Computed values

Ag3HBr4 (P21) / r2SCAN+rVV10 / Ag 4d orbital occupancy per atom: 9.9 / occupied Ag 4d band center relative to the valence band maximum: -2.74 eV / H 1s orbital occupancy per atom: 0.6 / occupied H 1s band center relative to the valence band maximum: -6.27 eV / Br 4p orbital occupancy per atom: 5.5 / occupied Br 4p band center relative to the valence band maximum: -2.83 eV
AgSbSe (Pnma) / r2SCAN+rVV10 / single-crystal elastic constant C11: 63.0 GPa / single-crystal elastic constant C12: 31.9 GPa / single-crystal elastic constant C13: 43.1 GPa / single-crystal elastic constant C22: 62.5 GPa / single-crystal elastic constant C23: 41.7 GPa / single-crystal elastic constant C33: 61.8 GPa
BiInRuO6 (P-31c) / r2SCAN / mean atoms-in-molecules (AIM) basin volume for Bi: 16.4 Å^3 / mean atoms-in-molecules (AIM) basin volume for In: 11.5 Å^3 / mean atoms-in-molecules (AIM) basin volume for Ru: 9.7 Å^3 / mean atoms-in-molecules (AIM) basin volume for O: 13.0 Å^3
NaPuVF6 (P-31c) / HSE06 / smallest eigenvalue of the electron effective-mass tensor: 48 m0 / electron DOS effective mass: 24 m0 / effective DOS Nc (T = 300 K): 2.9e+21 cm⁻³ / valence-band density-of-states effective mass: 17 m0 / effective density of states in the valence band at room temperature: 1.8e+21 cm⁻³